According to r²SCAN+rVV10 with HSE06 band edges, Y2BiO2 (001) [I4/mmm]/LiF (100) [Fm-3m] (remark: this method failed a lab check: a barrier's change between two metals on one substrate) has a φBn of 7.59 eV and a φBp of 4.26 eV.
At the r²SCAN+rVV10 with HSE06 band edges level, P63/mmc Mg(10-10) on Fm-3m RbI(100) (remark: this method failed a lab check: a barrier's change between two metals on one substrate) shows a φBn of 1.16 eV and a φBp of 3.44 eV.
At the r²SCAN+rVV10 with HSE06 band edges level, Au (111) [Fm-3m]/Sr3P2O8 (01-15) [R-3m], fit 2 (remark: this method failed a lab check: a barrier's change between two metals on one substrate) shows a φBn of 4.10 eV and a φBp of 3.43 eV.
According to r²SCAN+rVV10 with HSE06 band edges, PdTe (10-10) [P6_3/mmc]/ZnTe (100) [F-43m] (remark: this method failed a lab check: a barrier's change between two metals on one substrate) has a φBn of 1.15 eV and a φBp of 0.880 eV.
At the r²SCAN+rVV10 with HSE06 band edges level, NbN (10-10) [P-6m2]/MgWO4 (11-1) [P2/c] (remark: this method failed a lab check: a barrier's change between two metals on one substrate) shows a φBn of 1.68 eV and a φBp of 3.13 eV.
At the r²SCAN+rVV10 with HSE06 band edges level, Hf3Al3C5 (0001) [P6_3/mmc]/CdS (110) [F-43m] (remark: this method failed a lab check: a barrier's change between two metals on one substrate) shows a φBn of 0.222 eV and a φBp of 1.89 eV.
According to r²SCAN+rVV10 with HSE06 band edges, AgMg (110) on top of ZrO2 (001) (baddeleyite structure) has a φBn of 0.867 eV.
According to r²SCAN+rVV10 with HSE06 band edges, Pnma NiSi(011) on Pnma LaAsTe(001) (remark: this method failed a lab check: a barrier's change between two metals on one substrate) has a φBn of 0.0230 eV and a φBp of 0.432 eV.
At the r²SCAN+rVV10 with HSE06 band edges level, Sc3InN (100) [Pm-3m]/CsPbF3 (100) [Pm-3m] (remark: this method failed a lab check: a barrier's change between two metals on one substrate) shows a φBn of 0.404 eV and a φBp of 2.36 eV.
According to r²SCAN+rVV10 with HSE06 band edges, NiAl (111) [Pm-3m]/TaVO5 (010) [Pnma] (remark: this method failed a lab check: a barrier's change between two metals on one substrate) has a φBn of 0.0292 eV and a φBp of 3.47 eV.
At the r²SCAN+rVV10 with HSE06 band edges level, Mg (0001) [P6_3/mmc]/SrZrO3 (010) [Pnma], fit 4 (remark: this method failed a lab check: a barrier's change between two metals on one substrate) shows a φBn of 0.830 eV and a φBp of 4.47 eV.
At the r²SCAN+rVV10 with HSE06 band edges level, AlTi4N3 (0001) [P6_3/mmc]/ZnSe (111)A [F-43m] (remark: this method failed a lab check: a barrier's change between two metals on one substrate) shows a φBn of 0.317 eV and a φBp of 2.03 eV.
According to r²SCAN+rVV10 with HSE06 band edges, P6/mmm YSi2(11-20) on Pnma Sr3GeO(100) (remark: this method failed a lab check: a barrier's change between two metals on one substrate) has a φBn of 0.846 eV and a φBp of -0.188 eV.
According to r²SCAN+rVV10 with HSE06 band edges, Pm-3m LuMg(110) on R-3 La4Ti3O12(10-14) (remark: this method failed a lab check: a barrier's change between two metals on one substrate) has a φBn of 0.510 eV and a φBp of 3.99 eV.
At the r²SCAN+rVV10 with HSE06 band edges level, Cu (100) [Fm-3m]/PtS (101) [P4_2/mmc] (remark: this method failed a lab check: a barrier's change between two metals on one substrate) shows a φBn of 0.614 eV and a φBp of 0.953 eV.
As measured, Cu on CdSe has a Schottky barrier for electrons of 0.33 eV (300 K). According to r²SCAN+rVV10 with HSE06 band edges, Cu (100) [Fm-3m]/CdSe (10-10) [P6_3mc], fit 4 (remark: this method failed a lab check: a barrier's change between two metals on one substrate) has a φBn of 0.00923 eV and a φBp of 1.45 eV.
According to r²SCAN+rVV10 with HSE06 band edges, MoO2 (100) [P4_2/mnm]/BAs (110) [F-43m] (remark: this method failed a lab check: a barrier's change between two metals on one substrate) has a φBn of 1.41 eV and a φBp of 0.345 eV.
According to r²SCAN+rVV10 with HSE06 band edges, Pd (111) on top of BaWO4 (001) (scheelite type) has a φBn of 2.72 eV.
According to r²SCAN+rVV10 with HSE06 band edges, TbHg (111) [Pm-3m]/Sr3P2O8 (0001) [R-3m] (remark: this method failed a lab check: a barrier's change between two metals on one substrate; 4f levels left out) has a φBn of 1.82 eV and a φBp of 5.71 eV.
According to r²SCAN+rVV10 with HSE06 band edges, P-6m2 WN(10-10) on Pnma SrZrO3(010) (remark: this method failed a lab check: a barrier's change between two metals on one substrate) has a φBn of 2.08 eV and a φBp of 3.23 eV.
At the r²SCAN+rVV10 with HSE06 band edges level, ThN (100) [Fm-3m]/Ag3PO4 (100) [P-43n] (remark: this method failed a lab check: a barrier's change between two metals on one substrate) shows a φBn of 0.116 eV and a φBp of 1.65 eV.
At the r²SCAN+rVV10 with HSE06 band edges level, AgMg(110) on HfO2(001) (tetragonal zirconia structure) shows a φBn of 1.20 eV.
At the r²SCAN+rVV10 with HSE06 band edges level, ZrN (100) [Fm-3m]/K2PtS2 (001) [Immm] (remark: this method failed a lab check: a barrier's change between two metals on one substrate) shows a φBn of 0.370 eV and a φBp of 2.03 eV.
At the r²SCAN+rVV10 with HSE06 band edges level, Mg (0001) [P6_3/mmc]/GeTe (100) [Fm-3m], fit 2 (remark: this method failed a lab check: a barrier's change between two metals on one substrate) shows a φBn of 0.295 eV and a φBp of -0.0139 eV.